r²SCAN predicts that interstitial B at the coincidence interface of tetragonal MoSi2(110) with N-terminated wurtzite AlN(000-1) (most stable interstitial site, one solute atom per 0.71 nm², matched at 4:9 surface cells, rotated by 0.1°, AlN strained by -2.8% and -3.1%) (remark: not checked against measurements; an idealized interface, with no sites tried inside the AlN) has an interstitial segregation energy with respect to bulk MoSi2 (negative if segregation is exothermic) of -2.42 eV.